First-principles data

Within transition-state theory with Eckart tunneling on ωB97M-V//ωB97X-D3(BJ), the gas-phase ligand exchange NiCp(NO) + Al(CH3)3 → Ni(CH3)(NO) + Al(CH3)2Cp (remark: not checked against measurements; in ωB97M-V at 300 °C it's limited by the products' separation, so only an upper bound; spin-contaminated; overstated, as the saddle lies below the reactants) is found to have a log10 of the high-pressure-limit rate constant (cm³ molecule⁻¹ s⁻¹) at 100 °C of -26.8, a log10 of the high-pressure-limit rate constant (cm³ molecule⁻¹ s⁻¹) at 200 °C of -22.8, a log10 of the high-pressure-limit rate constant (cm³ molecule⁻¹ s⁻¹) at 300 °C of -20.1 and a log10 of the high-pressure-limit rate constant (cm³ molecule⁻¹ s⁻¹) at 400 °C of -18.3.